Simulation summary

PBEsol predicts that a single Mn adatom on Rh(111) under 1.5% of biaxial compression has a closest Rh separation at the energetically most favourable adsorption site of 2.45 Å, an adatom z coordinate at its ground-state site, with the clean surface's topmost atom at z = 0 of 1.91 Å, a Bader charge q in the most favorable site of 0.65 e, an absolute Hirshfeld spin moment of the adatom at its most stable site of 4.17 μ_B and a ΔE_hcp-fcc of -0.040 eV.